First-principles data

formula, space group, functional, remark, result
VPdGa, P-62m, BEEF-vdW, doubtful, average volume per atom 14.8 A^3/atom
Sc2AsTe, R-3m, LDA, -, formation energy from the elements -1.40 eV/atom